Computed values

ordered Hf0.5Ti0.5Pt3 (space group P4/mmm) / DFT (r2SCAN) / unscreened intraband plasma energy: 1.92 eV / smallest principal Drude plasma energy ħω_p: 1.87 eV / percentage of solar radiation absorbed by an opaque slab: 42 % / visible light transmission (VLT) through a 10 nm film: 9 % / spectral width of the hyperbolic regime: 0.00 eV / ⟨ε2^inter⟩ (800–2500 nm): 24
Fe1 Hf1 Pt2 (space group I4/mmm) / DFT (r2SCAN) / unscreened intraband plasma energy: 5.04 eV / smallest principal Drude plasma energy ħω_p: 4.48 eV / lowest-energy plasmon: 14.25 eV / percentage of solar radiation absorbed by an opaque slab: 46 % / visible light transmission (VLT) through a 10 nm film: 19 % / spectral width of the hyperbolic regime: 0.00 eV
Co1 Mn4 V5 (space group P4/mmm) / DFT (r2SCAN) / unscreened intraband plasma energy: 3.50 eV / smallest principal Drude plasma energy ħω_p: 2.60 eV / lowest-energy plasmon: 15.85 eV / percentage of solar radiation absorbed by an opaque slab: 44 % / visible light transmission (VLT) through a 10 nm film: 21 % / spectral width of the hyperbolic regime: 0.00 eV
Rh3AgZn4 (space group P4/mmm) / DFT (r2SCAN) / unscreened intraband plasma energy: 5.36 eV / smallest principal Drude plasma energy ħω_p: 5.22 eV / quasi-static Q_LSPR (−ε1/ε2) at 633 nm: 0.27 / percentage of solar radiation absorbed by an opaque slab: 40 % / visible light transmission (VLT) through a 10 nm film: 28 % / ⟨ε2^inter⟩ (800–2500 nm): 25
Cu3Ag2In8 (space group Cmmm) / DFT (r2SCAN) / unscreened intraband plasma energy: 6.73 eV / smallest principal Drude plasma energy ħω_p: 6.32 eV / lowest-energy plasmon: 11.36 eV / quasi-static Q_LSPR (−ε1/ε2) at 633 nm: 1.2 / percentage of solar radiation absorbed by an opaque slab: 19 % / visible light transmission (VLT) through a 10 nm film: 16 %
Ca3 Cu3 Ga8 (space group Immm) / DFT (r2SCAN) / unscreened intraband plasma energy: 4.33 eV / smallest principal Drude plasma energy ħω_p: 3.93 eV / lowest-energy plasmon: 13.72 eV / quasi-static Q_LSPR (−ε1/ε2) at 633 nm: 0.05 / percentage of solar radiation absorbed by an opaque slab: 39 % / visible light transmission (VLT) through a 10 nm film: 18 %
Ag1 F6 Se1 (space group Fm-3m) / DFT (r2SCAN) / unscreened intraband plasma energy: 2.68 eV / lowest-energy plasmon: 1.11 eV / threshold photon energy ħω_ib for interband absorption: 1.18 eV / width of the transparency window above the plasmon: 0.07 eV / quasi-static Q_LSPR (−ε1/ε2) at 633 nm: 4.2 / percentage of solar radiation absorbed by an opaque slab: 60 %
Au2 In4 Nd1 (space group Pnma) / DFT (r2SCAN) / unscreened intraband plasma energy: 3.23 eV / smallest principal Drude plasma energy ħω_p: 2.50 eV / lowest-energy plasmon: 11.75 eV / quasi-static Q_LSPR (−ε1/ε2) at 633 nm: 0.05 / percentage of solar radiation absorbed by an opaque slab: 36 % / visible light transmission (VLT) through a 10 nm film: 13 %
Al1 Cu3 Ge4 Sr2 (space group P-4m2) / DFT (r2SCAN) / unscreened intraband plasma energy: 4.51 eV / smallest principal Drude plasma energy ħω_p: 2.44 eV / lowest-energy plasmon: 13.97 eV / percentage of solar radiation absorbed by an opaque slab: 46 % / visible light transmission (VLT) through a 10 nm film: 34 % / spectral width of the hyperbolic regime: 0.05 eV
TiAu4In (space group Pmmm) / DFT (r2SCAN) / unscreened intraband plasma energy: 4.42 eV / smallest principal Drude plasma energy ħω_p: 2.77 eV / lowest-energy plasmon: 10.76 eV / quasi-static Q_LSPR (−ε1/ε2) at 633 nm: 0.13 / percentage of solar radiation absorbed by an opaque slab: 37 % / visible light transmission (VLT) through a 10 nm film: 22 %
Ba2Ni4CuSi4 (space group C2/m) / DFT (r2SCAN) / unscreened intraband plasma energy: 3.48 eV / smallest principal Drude plasma energy ħω_p: 2.10 eV / lowest-energy plasmon: 12.32 eV / quasi-static Q_LSPR (−ε1/ε2) at 633 nm: 0.18 / percentage of solar radiation absorbed by an opaque slab: 46 % / visible light transmission (VLT) through a 10 nm film: 40 %
Sc1 Tc2 U1 (space group P4/mmm) / DFT (r2SCAN) / unscreened intraband plasma energy: 4.92 eV / lowest-energy plasmon: 14.05 eV / percentage of solar radiation absorbed by an opaque slab: 39 % / visible light transmission (VLT) through a 10 nm film: 11 % / spectral width of the hyperbolic regime: 0.00 eV / ⟨ε2^inter⟩ (800–2500 nm): 33
YMgZn2 (space group P63/mmc) / DFT (r2SCAN) / unscreened intraband plasma energy: 3.62 eV / smallest principal Drude plasma energy ħω_p: 2.97 eV / lowest-energy plasmon: 12.54 eV / quasi-static Q_LSPR (−ε1/ε2) at 633 nm: 0.05 / percentage of solar radiation absorbed by an opaque slab: 43 % / visible light transmission (VLT) through a 10 nm film: 22 %
Sr2Ni3RhSb4 (space group P-4m2) / DFT (r2SCAN) / unscreened intraband plasma energy: 3.83 eV / smallest principal Drude plasma energy ħω_p: 2.12 eV / lowest-energy plasmon: 14.33 eV / quasi-static Q_LSPR (−ε1/ε2) at 633 nm: 0.25 / percentage of solar radiation absorbed by an opaque slab: 44 % / visible light transmission (VLT) through a 10 nm film: 43 %
WCrIr2 (space group I4/mmm) / DFT (r2SCAN) / unscreened intraband plasma energy: 5.28 eV / smallest principal Drude plasma energy ħω_p: 4.75 eV / percentage of solar radiation absorbed by an opaque slab: 38 % / visible light transmission (VLT) through a 10 nm film: 13 % / spectral width of the hyperbolic regime: 0.00 eV / ⟨ε2^inter⟩ (800–2500 nm): 39
In1 Mg1 Sn2 (space group Cmcm) / DFT (r2SCAN) / unscreened intraband plasma energy: 6.35 eV / smallest principal Drude plasma energy ħω_p: 5.63 eV / lowest-energy plasmon: 12.26 eV / quasi-static Q_LSPR (−ε1/ε2) at 633 nm: 0.74 / percentage of solar radiation absorbed by an opaque slab: 23 % / visible light transmission (VLT) through a 10 nm film: 11 %
In1 Pd15 Sn4 (space group P4/mmm) / DFT (r2SCAN) / unscreened intraband plasma energy: 2.94 eV / smallest principal Drude plasma energy ħω_p: 2.46 eV / quasi-static Q_LSPR (−ε1/ε2) at 633 nm: 0.35 / percentage of solar radiation absorbed by an opaque slab: 36 % / visible light transmission (VLT) through a 10 nm film: 16 % / spectral width of the hyperbolic regime: 0.00 eV
Cu4 Mg1 Sc3 (space group R-3m) / DFT (r2SCAN) / unscreened intraband plasma energy: 4.47 eV / smallest principal Drude plasma energy ħω_p: 4.37 eV / lowest-energy plasmon: 12.88 eV / quasi-static Q_LSPR (−ε1/ε2) at 633 nm: 0.65 / percentage of solar radiation absorbed by an opaque slab: 36 % / visible light transmission (VLT) through a 10 nm film: 50 %
In1 Ta1 Zr2 (space group P4/mmm) / DFT (r2SCAN) / unscreened intraband plasma energy: 4.23 eV / smallest principal Drude plasma energy ħω_p: 2.70 eV / lowest-energy plasmon: 16.82 eV / percentage of solar radiation absorbed by an opaque slab: 46 % / visible light transmission (VLT) through a 10 nm film: 24 % / spectral width of the hyperbolic regime: 0.00 eV
Ag1 Ga4 Pd1 Sc2 (space group Amm2) / DFT (r2SCAN) / unscreened intraband plasma energy: 3.43 eV / smallest principal Drude plasma energy ħω_p: 2.48 eV / lowest-energy plasmon: 13.89 eV / quasi-static Q_LSPR (−ε1/ε2) at 633 nm: 0.01 / percentage of solar radiation absorbed by an opaque slab: 43 % / visible light transmission (VLT) through a 10 nm film: 22 %
Nb1 O4 Zr1 (space group I41md) / DFT (r2SCAN) / unscreened intraband plasma energy: 1.53 eV / smallest principal Drude plasma energy ħω_p: 1.44 eV / lowest-energy plasmon: 14.44 eV / percentage of solar radiation absorbed by an opaque slab: 73 % / visible light transmission (VLT) through a 10 nm film: 87 % / spectral width of the hyperbolic regime: 0.00 eV
Ti2Mn3Al (space group P4/mmm) / DFT (r2SCAN) / unscreened intraband plasma energy: 3.77 eV / smallest principal Drude plasma energy ħω_p: 0.79 eV / lowest-energy plasmon: 17.03 eV / percentage of solar radiation absorbed by an opaque slab: 46 % / visible light transmission (VLT) through a 10 nm film: 28 % / spectral width of the hyperbolic regime: 0.19 eV
Al1 Ca2 Cu4 Ge3 (space group P-4m2) / DFT (r2SCAN) / unscreened intraband plasma energy: 5.64 eV / smallest principal Drude plasma energy ħω_p: 5.35 eV / lowest-energy plasmon: 14.66 eV / quasi-static Q_LSPR (−ε1/ε2) at 633 nm: 0.38 / percentage of solar radiation absorbed by an opaque slab: 37 % / visible light transmission (VLT) through a 10 nm film: 36 %
rock-salt ErSb (space group Fm-3m) / r2SCAN+rVV10 / unscreened intraband plasma energy: 2.44 eV / lowest-energy plasmon: 15.57 eV / percentage of solar radiation absorbed by an opaque slab: 60 % / visible light transmission (VLT) through a 10 nm film: 35 % / ⟨ε2^inter⟩ (800–2500 nm): 8.4